r2SCAN+rVV10 gives a perovskite-type CaTiO3/CaHfO3 superlattice with (001) interfaces (1 and 1 cation planes in turn, stress-free, space group P21) (remark: not checked against measurements) an average distance from Ca to its bonded neighbors of 2.452 Å, a d_min of Ca bonds of 2.293 Å, an effective coordination number (ECN) of calcium of 7, a greatest distance of any Ca atom from its ideal site of 0.34 Å, an average distance from Ti to its bonded neighbors of 1.956 Å and a d_min of Ti bonds of 1.883 Å.